Computed values

Within DFT-r2SCAN, interfacial H at coincident Cu(111)/W(110) (one solute atom per 1.11 nm², matched at 10:8 surface cells, rotated by 5.3°, W strained by -0.3% and -2.3%) (remark: not checked against measurements; an idealized interface, with no sites tried inside the W; the conductor would break within itself first) is found to have a free-surface segregation energy from an interstitial site in bulk Cu (negative if bound) (solute on the W fracture surface) of -1.21 eV.